## monoclinic HfO₂ [P2₁/c, #14], rhenium replacing hafnium, net spin 3 μB at charge -2 and 2 μB at charge -3, in a metastable form at charge -3
HISS results
remark: one charge is never the lowest (negative U); the spin is unsure; such values missed their lab check
Franck–Condon energy E_FC in final charge state -2, from the ground-state geometry of initial charge state -3: 0.99 eV
dimensionless Huang–Rhys coupling constant S for the defect relaxing in charge state -2 from its charge -3 geometry: 31
ħΩ (charge -2, -2/-3 configuration coordinate): 26 meV
Franck–Condon energy E_FC in final charge state -3, from the ground-state geometry of initial charge state -2: 0.86 eV
dimensionless Huang–Rhys coupling constant S for the defect relaxing in charge state -3 from its charge -2 geometry: 28
ħΩ (charge -3, -2/-3 configuration coordinate): 24 meV

## alpha-quartz SiO₂, osmium replacing silicon, net spin 3 μB at charge -1 and 2 μB at charge -2, in a metastable form at charge -2
DD-r2SCAN results
remark: such values missed their lab check
Franck–Condon energy E_FC in final charge state -1, from the ground-state geometry of initial charge state -2: 1.12 eV
dimensionless Huang–Rhys coupling constant S for the defect relaxing in charge state -1 from its charge -2 geometry: 23
ħΩ (charge -1, -1/-2 configuration coordinate): 40 meV
Franck–Condon energy E_FC in final charge state -2, from the ground-state geometry of initial charge state -1: 1.05 eV
dimensionless Huang–Rhys coupling constant S for the defect relaxing in charge state -2 from its charge -1 geometry: 22
ħΩ (charge -2, -1/-2 configuration coordinate): 38 meV

## beta-Si₃N₄, nitrogen vacancy, on the N site with 3 Si neighbours at a mean 1.74 Å, net spin 0 μB at charge -1 and 1 μB at charge -2, in a metastable form at charge -2
HSE results
remark: such values missed their lab check
Franck–Condon energy E_FC in final charge state -1, from the ground-state geometry of initial charge state -2: 0.87 eV
dimensionless Huang–Rhys coupling constant S for the defect relaxing in charge state -1 from its charge -2 geometry: 13
ħΩ (charge -1, -1/-2 configuration coordinate): 59 meV
Franck–Condon energy E_FC in final charge state -2, from the ground-state geometry of initial charge state -1: 0.77 eV
dimensionless Huang–Rhys coupling constant S for the defect relaxing in charge state -2 from its charge -1 geometry: 12
ħΩ (charge -2, -1/-2 configuration coordinate): 56 meV

## diamond cubic Si [Fd-3m], interstitial vanadium (V, which isn't a vacancy), net spin 4 μB at charge +1 and 5 μB at charge 0
DD-r2SCAN results
remark: the spin is unsure; this level is far from its measurements; such values missed their lab check
Franck–Condon energy E_FC in final charge state +1, from the ground-state geometry of initial charge state 0: 0.03 eV
dimensionless Huang–Rhys coupling constant S for the defect relaxing in charge state +1 from its charge 0 geometry: 0.88
ħΩ (charge +1, +1/0 configuration coordinate): 31 meV
Franck–Condon energy E_FC in final charge state 0, from the ground-state geometry of initial charge state +1: 0.03 eV
dimensionless Huang–Rhys coupling constant S for the defect relaxing in charge state 0 from its charge +1 geometry: 0.86
ħΩ (charge 0, +1/0 configuration coordinate): 31 meV